Simulation summary

Co1 Ni3 Si8 in Fmmm, Si-site Sn, 1 of 16 replaced
functional: DFT (PBEsol)
density of states within about 0.4 eV of the Fermi energy: 0.216 states/eV per atom

InP, (110) film, about 10 Å thick
functional: rMS-RPBEl
conduction band minimum below the vacuum level: 3.9 eV